Calculated properties

Within r²SCAN, AlGaO3 [R3] is found to have a mean electron effective mass of 0.35 m_e.

Within rev-vdW-DF2, Pb2Sc2Se5 [P3m1] (P3m1 chemical order, 43% hetero-pairs) is found to have a density of 6.177 g/cm³ and a mean distance to the nearest neighbour of 2.770 Å.

Within GW (G₀W₀@PBE), BiHf2KO6 [Amm2] (pressure: 8 GPa) is found to have a theoretical band gap of 4.99 eV.

A 2D form of PtS2Se4Sn2 (biaxial in-plane strain ε = +3.2%) was studied in optB86b-vdW (remark: doubtful), where its ionization energy equals 6.09 eV.

rutile-type CaCl2 was studied in GGA-PBE, where its lattice constant a equals 6.458 Å, its lattice constant c equals 4.197 Å, its density equals 2.106 g/cm³ and its mean distance to the nearest neighbour equals 2.761 Å. As measured, CaCl2 (Pnnm) has a density of 2.16 g/cm³ (298 K).

Co2Ni2SiGe3 [Pm] was studied in PET-OMat-S (machine-learned potential), where its volume equals 13.1 Å³/atom.

Within r2SCAN+rVV10, TaTi2 [P3m1] (remark: doubtful: this method may have relaxed the cell to another structure than the given one) is found to have a volume of 17.3 Å³/atom.

B20 MnSi [P2_13] ((001) in-plane biaxial strain of -0.5%) was studied in GGA-PBEsol, where its net magnetic moment equals 0.48 μB/atom. When unstrained MnSi (P213) is measured, the saturation moment per atom is 0.2 μB (magnetization measurement).

InAl2Sb2As [Imm2] was studied in PET-OMat-S (machine-learned potential), where its bulk modulus equals 49 GPa.

GeHfO8Si2 [P1] was studied in revPBE (remark: doubtful: it includes the strain energy of another functional's geometry), where its formation energy equals -2.35 eV/atom.

A 2D form of Se4SnZr (biaxial in-plane strain ε = -2.4%) was studied in r²SCAN, where its work function equals 5.98 eV.

FeO3Sb [R3m] (ε_[0001] = -1.5%, uniaxial) was studied in r²SCAN, where its mean electron effective mass equals 2.61 m_e.

Within GGA-PBEsol, Sb4Te2Se [R-3m] is found to have a formation energy of -0.13 eV/atom.

Within r²SCAN, BaSrNb2O6 [P4/mmm] is found to have a density of states within about 0.2 eV of the Fermi level of 0.241 states/eV per atom.

Within GGA-PBEsol, C2MnTa [Amm2] is found to have a net magnetic moment of 0.20 μB/atom.

Within GFN1-xTB (tight binding), Bi3SbTe6 [R3m] is found to have a volume of 30.2 Å³/atom.